Computed values

r2SCAN predicts that S at the Σ5 (210)[001] symmetric tilt grain boundary in bcc Mo (one solute atom per 0.89 nm²) (remark: not checked against measurements) has an energy change on moving the solute from a substitutional site in bulk Mo to the free-surface site where cleavage leaves it of -4.47 eV.